crystal  system  method  shortest bond from adsorbate C to surface Ir [Å]  longest C-C bond length within the adsorbate [Å]  longest Ir-C bond length within the adsorbate [Å]
Ir(EtCp)(cod) adsorbed on Ir(111) precovered with 5.6 CO per nm²  1.61 nm² cell, cod: 1,5-cyclooctadiene  rev-vdW-DF2  2.22  1.54  2.37